Computed values

- Ag3Au, (111) film, about 9 Å thick, with Al for the outermost Au: GGA-PBE (remark: doubtful) density of states within about 0.2 eV of the Fermi level 0.367 states/eV per atom